DFT results

- hexagonal Ga2MnMg6 (P-62m), (10-10) facet, 20.8 Å film: DFT (PBEsol) (remark: not the ground state) specific surface energy 0.8 J/m2